With HSE06, we obtain for polar orthorhombic (Pca21) Hf0.5Zr0.5O2 with Sr on 6.25% of the cation sites and Nb on 12.5% of the cation sites (stress-free, one quasi-random Hf13Zr13Nb4Sr2O64 cell) (remark: not checked against measurements) a BH of 171 GPa and a Hill shear modulus, GH of 90 GPa.
With r2SCAN, we obtain for cleavage along a (111) plane doped with Os at Rh sites in Rh (space group Fm-3m, No. 225) (4.0 Os per nm² or 1 per 4 primitive cells of the plane, neutral cell, cut between atomic planes 2.19 Å apart) (remark: not checked against measurements; r2SCAN probably overstates the clean faces' magnetism) a relaxed work of separation W_sep (both surfaces combined) of 4.79 J/m2.
Calculations on hydrogen interstitial (H_i) in amorphous Ga-Zn oxide with Ga:Zn = 1:1 (162-atom sample no. 5) with r2SCAN + transition-state theory (remark: a learned potential made the glass; not checked against measurements) yield a H/D isotope effect on diffusivity (DH/DD) at 100 °C of 1.8, a H/D isotope effect on diffusivity (DH/DD) at 200 °C of 1.5, a H/D isotope effect on diffusivity (DH/DD) at 300 °C of 1.4 and a H/D isotope effect on diffusivity (DH/DD) at 400 °C of 1.4.
With r2SCAN molecular dynamics, we obtain for the recoil ejection of O from the surface of rearranged form of fluorinated wurtzite ZnO(10-10), with F (kick along the outward normal to the O atom, which has 4 O-Zn bonds to the surface and lies 1.75 Å below the highest atom, 1.34 nm² cell at 0 K, one trajectory after a recoil of 7.915 eV) a normal component of the O kinetic energy after 73.95 fs of 0.49 eV and a normal component of the O kinetic energy after 94.95 fs of 0.40 eV.
Calculations on the elementary step SiH3Cl* → SiH2Cl* + H* on the Co/Si-terminated CoSi(100) surface precovered by 3.2 Me-amd nm⁻² (1.56 nm² cell, Me-amd: N,N'-dimethylacetamidinate) with r2SCAN+rVV10//rev-vdW-DF2 (remark: the same calculation in rev-vdW-DF2 missed its lab check on clean surfaces' barriers; the layer rearranges into a lower form than its reference; the layer has a lower arrangement that the search missed; the surface itself rearranges; the layer rearranges into a higher form than its reference, and a lower one may exist; the slab's lower magnetic state isn't used) yield a reverse barrier referenced to the products adsorbed separately of 0.85 eV.
With PBEsol ΔSCF on HSE06 geometries, we obtain for an O atom (bonded to 2 Si at 1.62 to 1.67 Å with an angle of 119°; 3.1 Å from the defect's centre; 0.4 Å into the amorphous SiO2 from the interface) at a Ge dangling bond (backed by two Si and one Ge) (charge 0; spin moment 1 μB; 1.4 Å into the Si0.25Ge0.75 from the interface) in a stack of SiO2 film on a relaxed Si0.25Ge0.75(001) substrate (remark: atoms' shifts narrowly missed their lab check; one small model of the interface; the alloy is an ordered stand-in; the mean of any spin-split line) a ΔEB(O 1s) referenced to the average line position inside the a-SiO2 layer without the defect of -1.37 eV.
Calculations on B diffusion along the Σ7 (21-30)[0001] symmetric tilt grain boundary in hcp Ru with r2SCAN (remark: this method missed its lab check) yield a Q along [0001] (formation + migration) of 1.12 eV, a Q along [4-510] (formation + migration) of 2.27 eV, a change in diffusion activation energy from bulk to boundary (direction of lowest activation energy) of -0.63 eV and an effective boundary activation energy with segregation, Qgb + E_seg, minus the bulk activation energy (lowest-Q direction) of -2.59 eV.
With DD-PBE0 on HSE06 geometries, we obtain for the Si_Al–O_N complex in wurtzite AlN (space group P63mc, No. 186) (charge +1, spin 1/2, about Cs symmetry, nucleus: Al with 4 N at 1.87 to 1.90 Å, 6.38 Å from the atom with the most spin, mean of 2 alike) (remark: this charge is never the stable one; rough, as it's sensitive to the k-mesh; the isotropic part lacks core polarization) an isotropic component of the aluminum-27 hyperfine interaction of 5.79 MHz and an axial part b of the aluminum-27 hyperfine interaction (A∥ = A_iso + 2b) of -0.13 MHz.